First-principles data

compound  system  functional  remark  result
reactant complex of the gas-phase abstraction Ir(acac)(CO)2 + Cl → Ir(CH3C(O)CHC(CH2)O)(CO)2 + HCl  doublet; acac: acetylacetonate  ωB97M-V//ωB97X-D3(BJ)  not checked against measurements  relative enthalpy at 298 K (vs. separated reactants) -163.4 kJ/mol
gaseous ReBr4  name: rhenium tetrabromide  r2SCAN-D4//ωB97X-D3(BJ)  -  electronic energy difference E(doublet) − E(quartet) 0.23 eV